Calculated properties

* InGaAs$_2$(001) contacted by ScGa$_3$: r2SCAN with HSE06 band edges (remark: this method failed its lab check) electron barrier -0.31 eV, hole barrier 0.83 eV
* RuSb on ZnO(0001): r2SCAN meta-GGA interface energy 1.08 J/m²
* Hf on AlAs(110): r2SCAN with HSE06 band edges (remark: this method failed a lab check: a barrier's change between two contacts on one III–V crystal; this method failed a lab check: a barrier's change between two nitrides or other such compounds on Si or Ge) electron barrier 0.56 eV, hole barrier 1.44 eV
* Co(0001) bonded to HfSiO$_4$(100): r2SCAN+rVV10 (remark: this method failed a lab check: a work of adhesion's change between two substrates) work of separation 1.01 J/m², work of adhesion (at most twice the metal's surface energy) 1.01 J/m², contact angle 127 degrees
* Cr(110) bonded to ZnAl$_2$O$_4$(001): r2SCAN+rVV10 spacing 1.52 Å
* Na on CdTe(110): r2SCAN with HSE06 band edges (remark: this method failed a lab check: a barrier's change between two contacts on one III–V crystal; this method failed a lab check: a barrier's change between two nitrides or other such compounds on Si or Ge) electron barrier -0.57 eV, hole barrier 1.82 eV
* Hf2Si on Si(110), with segregated As: r2SCAN with HSE06 band edges (remark: this method failed its lab check) electron barrier 0.29 eV, hole barrier 0.83 eV
* B2 YAg(111) deposited on face-centered cubic Ag(111): r2SCAN+rVV10 work of separation 2.13 J/m², shortest distance across 2.77 Å, contact potential -1.03 eV